DFT results

HSE06-D3//r2SCAN+rVV10 run on EtCOOH adsorbed on amorphous SiO2 with 4.1 Si-CH3 per nm², molecularly adsorbed at 0.69 per nm² (remark: not checked against measurements; one small patch, and a learned potential made the glass; at best metastable, as a reacted form is lower in r2SCAN+rVV10) finished: adsorption energy (negative if bound) = -0.65 eV